According to GGA-PBEsol, ordered CdTe0.125Se0.5S0.375 in Cm has an energy of formation of -0.5 eV/atom.
At the r²SCAN level, AsCsH2 (010) in Cm (thickness t = 5.9 Å) shows an ionization energy of 3.7 eV.
According to HSE, CN3Nb3Zr (11-20) in P3m1 (thickness t = 6.1 Å) (remark: doubtful: it includes the strain energy of another functional's geometry) has a surface energy of 2.8 J/m2.
At the PBEsol+DMFT level, a neutral O vacancy in RbMnO6I in P312 (27-atom cell) shows a largest lasting moment of a d shell in the paramagnet of 2.957 μB and a largest instantaneous moment of a d shell of 3.162 μB.